Computed values

With PBE, we obtain for HfSc3N4 (Pm-3m) (+1.5% uniaxial strain along [001]) (remark: without LO-TO splitting) a highest phonon wavenumber at q = 0 (without LO–TO splitting) of 526 cm-1.